MS-B86bl run on AlCuNi2 (Pmmm, No. 47) finished: electronic density of states near the Fermi level (within about 0.2 eV) = 0.339 states/eV per atom, average Fermi velocity = 5.594 10⁵ m/s, energy per atom referenced to the P4/mmm structure = 50.99 meV/atom
PBEsol run on Au2RuTi (P4/mmm, No. 123) finished: electronic density of states near the Fermi level (within about 0.2 eV) = 0.418 states/eV per atom, average Fermi velocity = 2.295 10⁵ m/s, direction-averaged ωp = 2.329 eV, Drude ħω_p (ab-plane component) = 2.051 eV, Drude plasma energy ħω_p along the c axis = 2.802 eV, directionally averaged resistivity–mean free path product = 43.05 10⁻¹⁶ Ω m²
HSE06 run on LaYMn2Co2P4 (C222) finished: electronic density of states near the Fermi level (within about 0.2 eV) = 0.285 states/eV per atom
PBEsol run on PdBe5 (F-43m, No. 216) finished: electronic density of states near the Fermi level (within about 0.2 eV) = 0.141 states/eV per atom, direction-averaged ωp = 2.966 eV, directionally averaged resistivity–mean free path product = 27.07 10⁻¹⁶ Ω m²
LDA run on GaAg5Ca (I-4m2, No. 119) finished: electronic density of states near the Fermi level (within about 0.2 eV) = 0.357 states/eV per atom
r²SCAN run on TiHfSi (P-62m, No. 189) finished: electronic density of states near the Fermi level (within about 0.2 eV) = 0.470 states/eV per atom
mBEEF run on AlCuIrZr (F-43m, No. 216) finished: electronic density of states near the Fermi level (within about 0.2 eV) = 0.648 states/eV per atom, average Fermi velocity = 3.783 10⁵ m/s
HSEsol+SOC run on Sn3SSe2Te3 (P3m1), on the lattice of Pt3SSe2Te3 (remark: doubtful) finished: electronic density of states near the Fermi level (within about 0.2 eV) = 0.320 states/eV per atom
HSEsol run on InLi3 (Fm-3m, No. 225), pressurized to 3 GPa finished: electronic density of states near the Fermi level (within about 0.2 eV) = 0.319 states/eV per atom, average Fermi velocity = 10.22 10⁵ m/s
MGGAC run on NbRuIrCo (Pmmm), at 6 GPa finished: electronic density of states near the Fermi level (within about 0.2 eV) = 0.699 states/eV per atom, average Fermi velocity = 4.550 10⁵ m/s
optB88-vdW run on Zr2MoC (P-6m2) finished: electronic density of states near the Fermi level (within about 0.2 eV) = 1.018 states/eV per atom
PBEsol run on LaPdSn (P-62m), +4.5% uniaxial strain along [11-20] finished: electronic density of states near the Fermi level (within about 0.2 eV) = 0.286 states/eV per atom, E(ε) − E(0) = 13.21 meV/atom, uniaxial stress (+ tensile, − compressive) = 4.006 GPa